Computed values

formula & case & method & remark & result \\
\hline
Cl_Si at the (131) twin boundary in C54 TiSi2 & 0.73 nm² of boundary area per solute atom, cell axes in order of increasing length a, b, c & RPBE & not checked against measurements & min E_seg vs. substitutional solute in bulk TiSi2 (E_seg < 0: segregation favored) -0.37 eV \\
substitutional Sb on the Si site at the coherent C54 TiSi2(001)/O-terminated α-quartz SiO2(0001) interface & substituting for Si 1.3 Å from the interface plane, one solute atom per 0.59 nm², matched at 1:1 surface cells, rotated by 0.1°, SiO2 strained by -2.9% and -3.4%, with a the shortest axis and c the longest & DFT-r2SCAN & not checked against measurements; an idealized interface, with no sites tried inside the SiO2 & E_seg relative to a substitutional site in bulk TiSi2 (negative if bound) -0.38 eV \\
As substituting for Si at the coincidence interface of C54 TiSi2(001) with Ti-terminated TiN(111) & substituting for Si 1.1 Å from the interface plane, one solute atom per 1.38 nm², matched at 7:19 surface cells, rotated by 4.2°, TiN strained by -3.1% and -3.6%, with a the shortest axis and c the longest & DFT-r2SCAN & not checked against measurements; an idealized interface, with no sites tried inside the TiN; may not be fully relaxed; the host has moments that may be an artifact; the interface was relaxed in a higher electronic state & E_seg relative to a substitutional site in bulk TiSi2 (negative if bound) -0.30 eV \\